According to MACE-MPA-0 (machine-learned potential), ordered AlP0.5As0.5 in No. 166 has an elastic constant C44 of 49.10 GPa. According to PBE, TiMoC in No. 156 has an elastic constant C44 of 12.90 GPa. At the PET-OMat-S (machine-learned potential) level, ScInN2 in P3m1 shows an elastic constant C44 of 48.79 GPa. At the PBE level, VCoSi in No. 216 shows an elastic constant C44 of 112.5 GPa.